First-principles data

Q: What does HSE06@PBE give for the (010) ordered GaAs0.5P0.5 surface (Cm) (11.7 Å slab)?
A: The electron affinity (EA) is 3.67 eV.

Q: What does DFT (LDA) give for the (11-20) MgPbSeTe surface (R3m) (4.3 Å slab) (remark: doubtful: it includes the strain energy of another functional's geometry)?
A: The γ_surf is 0.33 J/m².